First-principles data

Task: estimate the PBEsol+U, on the structure from r2SCAN+U result for PrRuO4 (space group P21/c).
Answer: high-frequency dielectric constant 9.39

Q: What does r2SCAN+U give for monoclinic nickel niobate (NiNb2O6) (space group P2_1/c)?
A: The formation energy per atom is -2.6 eV atom⁻¹.

Task: estimate the DFT-r2SCAN result for Pt3B2 (space group R-3c).
Answer: ρph(300 K) along the best-conducting direction (r2SCAN) 8.23 μΩ cm, resistivity anisotropy ρ_max/ρ_min (r2SCAN) 1.35, phonon contribution to the resistivity at 77 K (Ziman formula, r2SCAN meta-GGA) 1.72 μΩ cm, r2SCAN phonon-limited TCR at 300 K 0.380 % per K, r2SCAN Drude scattering time τ at 300 K 19.7 fs and r2SCAN plasma frequency 5.00 eV

Task: estimate the Boltzmann equation in the hybrid HSE06 result for tetragonal HgBeSe2 (space group I-42d) (temperature: 300).
Answer: orientation-averaged phonon thermal conductivity at 300 K calculated with the HSE06 hybrid functional 2.1 W/(m·K), lattice thermal conductivity along the least conductive direction at 300 K (BTE, HSE06) 1.96 W/(m·K), max-to-min anisotropy ratio of the phonon thermal conductivity at 300 K from HSE06 BTE calculations 1.11, mean relative phonon linewidth at 300 K (BTE, HSE06) 2.61 % and off-diagonal share of the lattice thermal conductivity at 300 K in an HSE06 BTE calculation 5.54 %